crystal, case, functional, remark, principal ⁶⁹Ga hyperfine value (smallest in size) [MHz], principal ⁶⁹Ga hyperfine value (middle in size) [MHz], principal ⁶⁹Ga hyperfine value (largest in size) [MHz]
α-GaN, "H in an interstitial position, charge 0, spin 1/2, about C3v symmetry, nucleus: Ga with 4 N at 1.95 Å, 3.97 Å from the atom with the most spin, mean of 3 alike", HSE, "this charge is never the stable one; rough, as it's sensitive to the k-mesh; the isotropic part lacks core polarization", 4.73, 5.19, 8.10